At the r2SCAN with semicore states level, a Ga atom (bonded to 4 O at 1.82 to 1.92 Å) in amorphous InGaZnO4 (defect-free, quenched sample 3) (remark: such values missed their lab check; a learned potential made the glass) shows a nuclear quadrupole coupling constant C_Q of ⁷¹Ga of 26.9 MHz.